HSE06 run on Ag3NaK4O4 (I-42m) (remark: doubtful: it includes the strain energy of another functional's geometry) finished: excess enthalpy over a mechanical mixture of P4/nmm KNaO and P4/nmm KAgO = -2.795 meV atom⁻¹
PBEsol run on V2Ni2GeSi (P4mm) finished: heat of formation = -0.45 eV atom⁻¹
PBEsol run on LaCsSSe (R3m) (remark: without LO-TO splitting) finished: highest optical phonon frequency at Γ = 213 cm⁻¹
WC run on InGaNAs (Pmn2_1) finished: N(E) within ~0.2 eV of EF = 0.026 states/eV per atom
vdW-DF-cx run on In2LaBa (P4/mmm) (remark: doubtful: it includes the strain energy of another functional's geometry) finished: heat of formation = -0.51 eV atom⁻¹
PBEsol run on CsRb2TlCl4 (I4/mmm) finished: θD from elastic constants = 144.6 K
r²SCAN+rVV10 run on WRuNi2 (I-4m2) finished: heat of formation = -0.02 eV atom⁻¹
r2SCAN run on ZnMnHg2S2Se2 (P1), -1.5% biaxial strain in the (001) plane finished: cell parameter a = 4.047 Å, cell length b = 7.032 Å, lattice constant c = 7.903 Å, D_calc = 6.351 g/cm³, avg. NN distance rNN = 2.452 Å, shortest bond length from Zn to its first coordination sphere = 2.357 Å
r²SCAN+rVV10 run on Ge2Bi2STe4 (R3m) finished: electron effective mass = 0.23 m0
vdW-DF3-opt1 run on BiO2 (C2/c) finished: calculated band gap Eg = 1.07 eV [measured: optical gap 2.0 eV (monoclinic, powder, UV-Vis diffuse reflectance)]
PET-OMat-S (machine-learned potential) run on Cu3SbS4 (P-43m), +2.4% uniaxial strain along [111], other dimensions held finished: energy relative to the unstrained structure = 3.847 meV atom⁻¹, uniaxial tensile stress (negative in compression) = 2.540 GPa
PBEsol run on AuCuLaGe2 (I-4m2) finished: bulk resistivity at room temperature = 23.1 uOhm cm
PET-OMat-S (machine-learned potential) run on CrMoV2 (F-43m), -1.5% biaxial strain in the (001) plane finished: energy relative to the unstrained structure = 6.649 meV atom⁻¹, average in-plane stress (tensile positive) = -5.401 GPa
PET-OMat-S (machine-learned potential) run on Mo2Pt3Ni (P-6m2) finished: shear modulus (VRH average) = 64.24 GPa, Young's modulus (Voigt–Reuss–Hill average) = 176.1 GPa, elastic stiffness constant C11 = 287.9 GPa, elastic stiffness constant C12 = 208.2 GPa, elastic stiffness constant C13 = 167.0 GPa, elastic stiffness constant C33 = 383.5 GPa
HSE06 run on Au2RhLu (P4/mmm) finished: heat of formation = -0.80 eV atom⁻¹
r²SCAN+SOC run on TaHfVN3 (P-6) finished: mean atomic volume = 11.0 Å³/atom